DFT results

HSE06 run on beta-gallia, defect pair of C on the O site and a Li interstitial (C_O–Liᵢ), charge 0, spin 1/2, on the O site with 4 Ga at a mean 2.01 Å, about C1 symmetry, nucleus: Li with 3 O at 1.78 to 1.89 Å, 1 C at 2.17 Å and 2 Ga at 2.27 to 2.33 Å, part of the defect, 2.17 Å from the atom with the most spin (remark: this charge is never the stable one) finished: A(⁷Li) principal value (smallest in magnitude) = -2.48 MHz, A(⁷Li) principal value (middle in magnitude) = 2.53 MHz, A(⁷Li) principal value (largest in magnitude) = -3.20 MHz